First-principles data

Calculations on a surface Ta atom (bonded to 5 N, and to N of the adsorbate; 0.6 Å below the adsorbate-free surface's top heavy atom) beside intact adsorbed NMe3 on bare cubic TaN(100), distorted (coverage 0.65 per nm²) with r2SCAN ΔSCF on r2SCAN+rVV10 geometries (remark: its lab check passed, but had no case like this; the thin slab distorts; the surface is metastable, as it has a lower form; the slab is probably too thin, so it may be 0.4 eV off) yield a ΔE$_B$(Ta 4f7/2) relative to the substrate line of -0.09 eV, an initial-state component of the Ta 4f7/2 binding energy shift with respect to the substrate line of -0.17 eV and a final-state (screening) contribution to the Ta 4f7/2 binding energy shift from the substrate line of 0.08 eV.

Calculations on a surface Ta atom (bonded to 6 O; 3.8 Å below the adsorbate-free surface's top heavy atom) beside intact adsorbed HfCl4 on amorphous Ta2O5 with 4.7 OH per nm² (coverage 0.79 per nm²) with r2SCAN ΔSCF on r2SCAN+rVV10 geometries (remark: its lab check passed, but had no case like this; one small patch, and a learned potential made the glass; the surface is metastable, as it has a lower form; less sure for a transition metal in a compound) yield a ΔE$_B$(Ta 4f7/2) relative to the substrate line of -0.11 eV, an initial-state component of the Ta 4f7/2 binding energy shift with respect to the substrate line of -0.17 eV and a final-state (screening) contribution to the Ta 4f7/2 binding energy shift from the substrate line of 0.06 eV.